1. rhombohedral La₂SnTe (lanthanum tin telluride) (R3̄m, no. 166): r2SCAN+rVV10 bulk modulus B 51 GPa
2. In2AsP (P-4m2), (112) surface: the study of adsorption in HSE06 (starting from r2SCAN's structures) HSE06 adsorption energy of H 0.27 eV
3. tetragonal Ag₂InAlSe₄ (silver indium aluminum selenide) (I4̄, no. 82), (110)-oriented surface: r2SCAN+rVV10 surface energy σ 0.77 J/m2
4. tetragonal intermetallic CaMgGa₃ (I4̄m2, no. 119): r2SCAN bulk modulus B 56 GPa